Formula	Symmetry	System	Functional	Remark	Result	expt.
ZnAlAsS	Pmn2_1, #31	-	derived from HSE06, and from the study of doping limits (r2SCAN, against HSE06's band edges)	-	span between the two doping limits 1.44 eV	-
Hf3SnO8	P1, #1	-	DFT (r2SCAN)	-	density 9.29 g/cm³; energy above competing phases 34 meV/atom; cohesive energy 7.04 eV/atom	-
MgCuSn	F-43m	interstitial N	DFT (r2SCAN)	-	binding energy of one added N atom -1.24 eV; volume that one added N atom takes up 14.4 Å³; change of the cell's net moment with one N atom added 0.00 μB	-
SiSe2 (silicon diselenide)	P2_1/c, #14	point defect As(Se)	the study of a defect (r2SCAN+rVV10, against HSE06's band edges)	-	defect's formation energy in mid-gap, under the growth that favours it 1.07 eV	-
HfSeI	P4_2/mmc, #131	(001) facet	DFT (r2SCAN)	-	surface energy 0.20 J/m2	-
Mg2Hg2CdSe5	I-4m2, #119	-	r2SCAN+rVV10	-	net magnetic moment 0.00 μB/atom	-
Fe10GaAl5	I422	-	DFT (r2SCAN)	-	formation energy -0.09 eV/atom	-
Dy3InN	Pm-3m, #221	(110) facet	DFT (r2SCAN)	-	work function 2.70 eV	-
cubic BaNbO3	-	(210) facet	r2SCAN+rVV10	-	work function 2.18 eV	-
NiGeF6	R-3, #148	-	DFT (r2SCAN)	-	formation energy -2.52 eV/atom	-
kesterite copper zinc silicon sulfide	-	-	DFT (r2SCAN)	-	density 4.04 g/cm³; cohesive energy 3.90 eV/atom	Cu2ZnSiS4 (orthorhombic wurtz-stannite, Pmn21): density 3.97 g/cm³ (calculated from X-ray cell)
MoMn2B4	Immm, #71	(110) facet	DFT (r2SCAN)	-	surface energy 2.15 J/m2	-
bixbyite In2O3	Ia-3	interstitial Cu	DFT (r2SCAN)	may include the filling of a band	binding energy of one added Cu atom -2.75 eV	-
MoSi8As7S8	P1	-	r2SCAN+rVV10	the magnetic order is undecided	largest atomic moment 1.94 μB; magnetisation 0.07 T; lead of parallel spins over the best other order -8 meV per magnetic atom	-
Y4Al2N	I4/mmm, #139	-	DFT-PBEsol	-	theoretical band gap 0.00 eV	-
one-dimensional long-period superstructure PdCu3	P4/mmm, #123	(102) facet	DFT (r2SCAN)	-	surface energy 1.88 J/m2	-
Sr4Ca3CdCo4(PO4)8	P1	-	r2SCAN+U	-	volume 12.6 Å³/atom	-
Li4MgSb2	R-3m, #166	-	r2SCAN+rVV10	-	density 3.52 g/cm³; energy above competing phases 43 meV/atom; cohesive energy 2.65 eV/atom	-
Ca8Bi5As	I-4, #82	-	RPBE	+0.30 eV and +0.74 eV on other faces	adsorption energy of N by RPBE 0.56 eV	-
YSc3O6	Ibca, #73	-	DFT (r2SCAN)	-	formation energy -3.83 eV/atom	-
KTeF5 (potassium pentafluorotellurate)	Pbcm, #57	-	r2SCAN+rVV10	-	shear modulus 11 GPa; Young's modulus 28 GPa	-
RhBe16Sn15As32	P2	-	DFT (r2SCAN)	-	shear modulus 43 GPa; Young's modulus 108 GPa	-
MgO2 (magnesium peroxide)	Pa-3, #205	(100) facet	DFT (r2SCAN)	-	semilocal electron affinity 1.46 eV; semilocal ionisation energy 6.15 eV	-
ZnBeSi2N4	Pc, #7	spin polarisation off	DFT (r2SCAN)	-	density 4.16 g/cm³; cohesive energy 5.36 eV/atom	-